wurtzite GaN (P63mc), interstitial Rh, charge 0, spin 1/2, about C1 symmetry, nucleus: Ga with 4 N at 1.91 to 2.04 Å and 1 Rh at 2.50 Å, 2.5 Å from the atom with the most spin by PBEsol on HSE06 geometries → nuclear quadrupole coupling constant (NQCC) of gallium-69 -20.0 MHz, N↑ − N↓ in the atom's Voronoi cell 0.007 electrons